DFT results

formula	space group	system	theory	remark	result	measured
Ta2Ti2Ir3Rh	Fmmm	-	MACE-MPA-0 (machine-learned potential)	-	volume 15.5 Å³/atom	-
tetragonal AgRbTe	P4/nmm, No. 129	-	r2SCAN	-	lowest optical phonon at the zone centre (negative if imaginary) 21.94 cm⁻¹	-
hexagonal W3Ti3Ge2Si	P-62m, No. 189	-	PBEsol	-	elastic constant C33 285.5 GPa; elastic constant C44 93.90 GPa; highest zone-centre vibration of the computed cell 479.5 cm⁻¹; Poisson's ratio (Hill average) 0.309; longitudinal speed of sound in a polycrystal 5.471 km/s; transverse speed of sound in a polycrystal 2.878 km/s	-
orthorhombic Th2HgMgN4	Pmm2, No. 25	-	PBEsol	-	lowest optical phonon at the zone centre (negative if imaginary) 53.19 cm⁻¹	-
orthorhombic V3C4	Immm, No. 71	-	AM05	doubtful: it includes the strain energy of another functional's geometry	energy of formation 0.31 eV/atom	-
cubic TiCaF6	Fm-3m, No. 225	-	PET-MAD-S 1.6 (machine-learned potential)	without LO-TO splitting	top optical phonon 640 cm-1	-
PdSe2Br6	P-1	-	MACE-MPA-0+D3(BJ) (machine-learned potential)	-	volume 31.4 Å³/atom	-
WC-type HfS	-	-	SCAN	-	density of states within about 0.4 eV of the Fermi level 0.101 states/eV per atom	-
tetragonal Ga2Ag2PtPd3	I4mm, No. 107	-	PBEsol	-	energy of formation -0.45 eV/atom	-
monoclinic Ag4Rb2Fr2Te3Se	Cm, No. 8	-	r2SCAN	-	hole mass (harmonic mean over directions) 0.195 m_e; highest zone-centre vibration of the computed cell 150.8 cm⁻¹; energy of mixing from FrRbAg2Te2 and FrRbAg2Se2 in the P-3m1 structure 6.312 meV/atom	-
epsilon-Ag3Sn	Pmmn	-2% biaxial strain in the (001) plane	PBEsol	-	theoretical band gap 0.00 eV	unstrained Ag3Sn (Pmmn): band gap 0 eV (a metal, no gap)
cubic AuCa2Si	Fm-3m, No. 225	-	PBEsol	-	lowest optical phonon at the zone centre (negative if imaginary) 72.01 cm⁻¹	-